Simulation summary

Task: estimate the r2SCAN result for Hf substituting for Zr in MgSc2Zr (space group P4/mmm, No. 123) (sublattice concentration 1/8).
Answer: cell parameter a 3.279 Å, c-axis lattice parameter 8.845 Å, average bond length at the dopant site (12 nearest neighbors) 3.201 Å and change in average atomic volume -0.185 %

Task: estimate the LDA result for an ultrathin sheet of ZrTiSe2Te2 (remark: doubtful).
Answer: vacuum work function 5.08 eV

Q: What does HISS give for Fr2RbLuF6 (space group Fm-3m, No. 225) (remark: doubtful)?
A: The directionally averaged hole effective mass (harmonic mean) is 2.919 m_0.

Q: What does mBEEF give for P substituting for O (site 2 of 3) in Sr2SnO4 (space group P4_2/ncm, No. 138) (sublattice concentration 1/16)?
A: The total spin magnetic moment of the cell is 1 Bohr magnetons and the max. atomic spin moment ms is 0.360 Bohr magnetons.

Task: estimate the WC result for Rb5Cl4I (space group I4/mmm, No. 139).
Answer: formation energy per atom -2.08 eV/atom

Q: What does MS-B86bl give for Ti substituting for Ta in TaIr5Al4 (space group P4/mmm, No. 123) (sublattice concentration 1/4) (remark: doubtful: it includes the strain energy of another functional's geometry)?
A: The substitution energy is -0.31 eV.

Q: What does HSE06 give for 3R-CuScO2?
A: The isotropic shear modulus μ (Hill approximation) is 50.33 GPa, the Hill-averaged Young's modulus is 135.5 GPa, the c11 is 227.7 GPa, the c12 is 70.65 GPa, the c13 is 97.01 GPa and the c33 is 385.0 GPa.

Q: What does PBEsol give for Mg2Zn3Se2Te3(11-20) (space group R3m, No. 160) (film thickness 8.5 Å)?
A: The calculated minimum direct energy gap is 1.861 eV.

Task: estimate the LDA result for Fe substituting for Ag in Ag2CdGeS4 (space group Pmn21) (1 in 8).
Answer: calculated largest energy gap near the Fermi level 0.387 eV and calculated HOMO-LUMO gap 0.000 eV
In the lab, undoped Ag2CdGeS4 (orthorhombic, Pna2_1, Pna21) shows a band gap of 2.32 eV.

Task: estimate the PBEsol result for Mn2SiGe3 (space group Amm2, No. 38) (remark: not the ground state).
Answer: total magnetic moment per atom 0.32 μB per atom

Task: estimate the r2SCAN result for a neutral B antisite on the Ga site (site 1 of 2) in Ga2Al2BAs5 (space group R3m, No. 160) (supercell of 40 atoms).
Answer: average displacement of first-nearest-neighbor atoms away from the defect site -0.249 Å and largest displacement magnitude among host-lattice atoms 0.301 Å

Q: What does LDA give for Te substituting for Se (site 2 of 5) in a sheet of W2Mo3Se10 (sublattice concentration 1/20)?
A: The calculated largest energy gap near the Fermi level is 1.544 eV and the calculated HOMO-LUMO gap is 1.544 eV.

Task: estimate the HISS result for the (100) surface of VW8 (space group I4/mmm) (9.4 Å film) (remark: doubtful: it includes the strain energy of another functional's geometry).
Answer: surface formation energy 4.87 J m⁻²

Q: What does PET-OMat-S (machine-learned potential) give for Nb2Sn3 (space group Cmce, No. 64) (remark: without LO-TO splitting)?
A: The highest Γ-point phonon frequency is 242 cm⁻¹.

Q: What does HSE06 give for Sc2Zn2O5 (space group P-3m1)?
A: The calculated largest energy gap near the Fermi level is 4.307 eV and the calculated HOMO-LUMO gap is 4.307 eV.

Task: estimate the PBEsol result for HfTi2N2(010) (space group Immm, No. 71) (film thickness 4.1 Å).
Answer: density of electronic states g(E) within roughly 0.2 eV on either side of the Fermi level 0.767 states/eV per atom